DFT results

Calculations on Sn$_{3}$Zn$_{4}$CdHg$_{3}$PbO$_{16}$ (P1) (carriers: electrons) with DFT-HSE06 yield a smallest vertical energy difference, up to 5 eV, between the electron band and the next band near the conduction band edge in HSE06 of 2.68 eV. With DFT-HSE06, we obtain for GaIn$_{3}$N$_{4}$ (I$\bar{4}$2m) a smallest vertical energy difference, up to 5 eV, between the electron band and the next band near the conduction band edge in HSE06 of 2.98 eV. With DFT-HSE06, we obtain for TeO$_{3}$ (P321) (carriers: electrons) a smallest vertical energy difference, up to 5 eV, between the electron band and the next band near the conduction band edge in HSE06 of 0.65 eV. With DFT-HSE06, we obtain for HgTe (P3$_{2}$21) a smallest vertical energy difference, up to 5 eV, between the electron band and the next band near the conduction band edge in HSE06 of 0.93 eV.